Calculated properties

Crystal	Symmetry	Case	Theory	Remark	Harmonic wavenumber [cm^-1]
clean Si(111)-2×2 with adatoms	-	band of the wag of SiH2 bonded to C and Si (mixed with the rock of CH3 bonded to Si; Si-C stretch of CH3 bonded to Si; one mode per cell) at the reacting site after the step SiH3CH3(g) → SiH2CH3* + H* (at an adatom and the nearest rest atom (bare Si and bare Si)), 1.5 nm² per periodic cell	PBEsol	the product may have lower forms	641
quartz (silica)	No. 154	C_O–K_i complex, charge 0, C1 symmetry, local vibrational mode: the 2nd highest of 2, in a phonon gap	PBEsol at r2SCAN's lattice	its lab check passed, but had no case like this; may lie within the host's longitudinal optical band	901